When the recoil ejection of F from the surface of initially bare diamond(100), with symmetric dimers (2×1), then modified (added F: 7.9 per nm²) (kick along the outward normal to the F atom, which has 1 F-C bond to the surface and is outermost, 1.01 nm² cell at 0 K) is calculated with r2SCAN, the length of the F-C bond anchoring it to the surface prior to recoil is 1.37 angstrom and the net Bader charge of the kicked fluorine atom prior to recoil is -0.65 e.